DFT-r2SCAN run on PtAg4 (R-3m) finished: Pt-5d N(EF) per eV per Pt atom = 0.58, Ag-4d N(EF) per eV per Ag atom = 0.040
DFT-r2SCAN run on Cu3SbF12 (No. 229) finished: 11 component of the elastic stiffness tensor in Voigt notation = 188 GPa, 12 component of the elastic stiffness tensor in Voigt notation = 44.2 GPa, 44 component of the elastic stiffness tensor in Voigt notation = 20.2 GPa